Simulation summary

Formula	Space group	Case	Theory	Remark	Specific surface energy [J/m2]
AuCu3-type ScGa₃ (111) surface	-	-	r2SCAN	-	0.84
NiAs-type PtSb (0001) surface	-	-	r2SCAN	-	0.68
Sc2ZnO	R-3m	(10-17) surface	r2SCAN	-	1.25
Ba2PtCu	Amm2	(001) surface	r2SCAN+rVV10	-	0.38
Cu₁₆Cd₇ZnSi₈S₃₂ (010) surface	No. 8	-	r2SCAN	-	0.64
SrRhBi2	Immm	(101) surface	r2SCAN+rVV10	-	0.77
Sr2RuNbO6	P21/c	(110) surface	r2SCAN	perhaps lowered by a distortion	1.40
SnGeO₄ (11-1) surface	No. 14	-	r2SCAN	-	1.13
LaTaON2	Fmmm	(010) surface	r2SCAN	-	1.53
Ca8Ta11NbO38	P2	(11-1) surface	r2SCAN	perhaps lowered by a distortion	1.01
KInTe2	I4/mcm	(110) surface	r2SCAN+rVV10	-	0.31
spinel Y₂CdSe₄ (100) surface	-	-	r2SCAN	-	0.57
diopside (CaMgSi2O6)	C2/c	(010) surface	r2SCAN	-	1.12
Pd₇Te₃ (20-1) surface	No. 12	-	r2SCAN	perhaps lowered by a distortion	0.45
Ca₃Al₃SbSi₂O₁₄ (20-21) surface	No. 150	-	r2SCAN	may be polar	1.53
Hf3Cd3O	Fd-3m	(110) surface	r2SCAN+rVV10	-	1.55